Computed values

Ba2FeNbO6 (P4/mmm), +3% biaxial strain in the (001) plane, other dimensions held
functional: GGA-PBEsol
remark: not the ground state
net spin moment: 0.43 Bohr magnetons per atom

InMn₃C (Pm3̄m, no. 221), using the Ti₃InC cell parameters
functional: WC
net spin moment: 1.87 Bohr magnetons per atom

ordered Hf₀.₅Zr₀.₅SiO₄ (I4̄, no. 82), under uniaxial strain of -2% in the [001] direction
functional: GGA-PBEsol
a: 4.752 Å
c-axis lattice parameter: 10.23 Å
ρ: 6.529 g/cm³
⟨dNN⟩: 1.739 Å
smallest first-neighbour distance of silicon: 1.657 Å
maximum distance from Si to its first-shell neighbors: 1.658 Å

Ni₂YB₂C (I4/mmm, no. 139), -1% equibiaxial strain in (001)
functional: r²SCAN
DOS within ~0.2 eV of EF: 0.491 states/eV per atom